Benchmark for LiI (P63/mmc)

Lattice constant a: calculated: PBEsol 4.154 Å; r2SCAN 4.841 Å; PBE 4.235 Å; rev-vdW-DF2 4.192 Å | experiment: 4.48 Å (hexagonal)